Simulation summary

formula  space group  method  result
GaZn2Rh  P6_3/mmc, hexagonal  r²SCAN  states at the Fermi level per eV per atom of its element (Rh 4d) 0.55; states at the Fermi level per eV per atom of its element (Zn 3d) 0.012; states at the Fermi level per eV per atom of its element (Ga 4s) 0.066; states at the Fermi level per eV per atom of its element (Ga 4p) 0.61
ordered LaSb0.5As0.25P0.25  P2/m, monoclinic  r2SCAN+rVV10  states at the Fermi level per eV per atom of its element (La 5d) 0.050; states at the Fermi level per eV per atom of its element (La 4f) 0.014; states at the Fermi level per eV per atom of its element (Sb 5s) 0.00; states at the Fermi level per eV per atom of its element (Sb 5p) 0.073; states at the Fermi level per eV per atom of its element (As 4s) 0.00; states at the Fermi level per eV per atom of its element (As 4p) 0.036
eta-Ru2Zr4N  -  r²SCAN  states at the Fermi level per eV per atom of its element (Zr 4d) 0.34; states at the Fermi level per eV per atom of its element (Ru 4d) 0.31; states at the Fermi level per eV per atom of its element (N 2p) 0.027
In2Zr5Si2  Cmce, orthorhombic  r²SCAN  states at the Fermi level per eV per atom of its element (Zr 4d) 0.77; states at the Fermi level per eV per atom of its element (In 5s) 0.042; states at the Fermi level per eV per atom of its element (In 5p) 0.28; states at the Fermi level per eV per atom of its element (Si 3p) 0.058
NiTbC2  Amm2, orthorhombic  r²SCAN  states at the Fermi level per eV per atom of its element (Tb 5d) 0.45; states at the Fermi level per eV per atom of its element (Ni 3d) 0.30; states at the Fermi level per eV per atom of its element (C 2p) 0.15
Sn2ZnZr8  C2/m, monoclinic  r²SCAN  states at the Fermi level per eV per atom of its element (Zr 4d) 1.30; states at the Fermi level per eV per atom of its element (Zn 3d) 0.023; states at the Fermi level per eV per atom of its element (Sn 5s) 0.037; states at the Fermi level per eV per atom of its element (Sn 5p) 0.35
SnPd6Ca  P-6m2, hexagonal  r²SCAN  states at the Fermi level per eV per atom of its element (Ca 3d) 0.11; states at the Fermi level per eV per atom of its element (Pd 4d) 0.17; states at the Fermi level per eV per atom of its element (Sn 5s) 0.084; states at the Fermi level per eV per atom of its element (Sn 5p) 0.21
Ga3PtSr3  C2/m, monoclinic  r²SCAN  states at the Fermi level per eV per atom of its element (Sr 4d) 0.37; states at the Fermi level per eV per atom of its element (Pt 5d) 0.21; states at the Fermi level per eV per atom of its element (Ga 4s) 0.024; states at the Fermi level per eV per atom of its element (Ga 4p) 0.57